First-principles data

When CaPb3Te4 (Cmmm) is calculated with r2SCAN meta-GGA, the formation energy is -0.8 eV per atom.

When Mg7Pt2Au2 (I4/mmm, No. 139) is calculated with r2SCAN meta-GGA, the formation energy is -0.6 eV per atom.

We ran r2SCAN+rVV10 on Sr2MgSb2 (Cmc21, No. 36) and found that its formation energy is -1.1 eV per atom.

When Dy2Cu2Sn (Cmmm, No. 65) is calculated with r2SCAN meta-GGA, the formation energy is -0.5 eV per atom.

We ran r2SCAN meta-GGA on Bi4Ge5IrO18 (Pm, No. 6) and found that its formation energy is -1.4 eV per atom.

We ran r2SCAN+rVV10 on Hf2CSe MAX phase and found that its formation energy is -1.3 eV per atom.

We ran HSE06+D3 on K2SrSnSe4 (I-42m, No. 121) and found that its formation energy is -1.4 eV per atom.

We ran r2SCAN+rVV10 on Cd5OS4 (I-4, No. 82) and found that its formation energy is -0.9 eV per atom.

We ran r2SCAN+rVV10 on Bi3Se2 (R-3m, No. 166) and found that its formation energy is -0.2 eV per atom.

We ran r2SCAN+U on GdCu6O8Cl (Fm-3m, No. 225) and found that its formation energy is -1.2 eV per atom.

When Na2CN2 (C2/m, No. 12) is calculated with r2SCAN meta-GGA, the formation energy is -0.6 eV per atom.

When Sc4ZrO (C2/c) is calculated with r2SCAN+rVV10, the formation energy is -1.1 eV per atom.

When Zn7Sn8BiAs16 (I-4, No. 82) is calculated with HSEsol, the formation energy is -0.2 eV per atom.

When MgGa2SnN4 (Pc, No. 7) is calculated with r2SCAN meta-GGA, the formation energy is -0.6 eV per atom.

When V6SnSi (Pm-3) is calculated with r2SCAN meta-GGA, the formation energy is -0.3 eV per atom.

We ran r2SCAN meta-GGA on Zr5Ga6 (Cmmm, No. 65) and found that its formation energy is -0.7 eV per atom.

When Ba7SnW16O48 (Cm) is calculated with r2SCAN meta-GGA, the formation energy is -2.5 eV per atom.

We ran r2SCAN+rVV10 on Mn2NbS6 (C2/m, No. 12) and found that its formation energy is -0.9 eV per atom.

We ran r2SCAN+rVV10 on La4P3Se (Cmmm, No. 65) and found that its formation energy is -2.0 eV per atom.

When MgPd2Ag (Fm-3m) is calculated with r2SCAN meta-GGA, the formation energy is -0.4 eV per atom.

We ran r2SCAN meta-GGA on Hf4Zr3B2N6 (C2/m, No. 12) (no spin) and found that its formation energy is -1.5 eV per atom.

When ThTa2O7 (Imma, No. 74) is calculated with r2SCAN meta-GGA, the formation energy is -3.3 eV per atom.

When Fe5Ni6Ge (Immm, No. 71) is calculated with r2SCAN meta-GGA, the formation energy is -0.1 eV per atom.

We ran r2SCAN meta-GGA on PaVB4 (Cmmm) and found that its formation energy is -0.8 eV per atom.

We ran r2SCAN meta-GGA on Sr17MnCu18P18 (P3m1) and found that its formation energy is -0.9 eV per atom.

When CuIn7Ga8Sb16 (I-42m, No. 121) is calculated with r2SCAN+rVV10, the formation energy is -0.1 eV per atom.

We ran r2SCAN meta-GGA on Ba3LaMn2O8 (Amm2, No. 38) and found that its formation energy is -2.8 eV per atom.

We ran r2SCAN+rVV10 on InGeSb (P-3m1, No. 164) and found that its formation energy is 0.0 eV per atom.

We ran r2SCAN+rVV10 on La3SbTe2 (Immm, No. 71) and found that its formation energy is -1.8 eV per atom.

We ran r2SCAN meta-GGA on Nb3N2 (Immm, No. 71) and found that its formation energy is -1.1 eV per atom.

We ran r2SCAN+U on Al2MoO6 (Pbcn, No. 60) and found that its formation energy is -2.7 eV per atom.

We ran r2SCAN+rVV10 on Sc5S7 (C2/m, No. 12) and found that its formation energy is -2.2 eV per atom.